Simulation summary

| Crystal | System | Functional | Remark | net Bader charge of the reacting Al atom at the saddle point [e] | net Bader charge of the reacting C atom at the saddle point [e] |
|---|---|---|---|---|---|
| TiN(100) clean surface | reaction AlMe3 → AlMe2* + Me* (dissociative adsorption), surface cell area 1.16 nm² | r²SCAN+rVV10 | its electronic state is in doubt | 2.37 | -0.41 |